hydroxylated α-cristobalite SiO2(101) (single silanols, 4.9 OH/nm²), reaction O-SnMe3* + H2O → O-SnMe2(OH)* + CH4 (co-reactant's ligand exchange; following O-H* + SnMe4 → O-SnMe3* + CH4; the grafted Sn is bonded to one O of the surface), 1.63 nm² cell by HSE06-D3(BJ)//r2SCAN+rVV10 (remark: r2SCAN+rVV10 missed its lab check on barriers) → intrinsic activation energy (adsorbed state to transition state) 1.69 eV, barrier height measured from the separated reactants 0.96 eV, activation barrier for the reverse reaction, starting from the adsorbed products 1.85 eV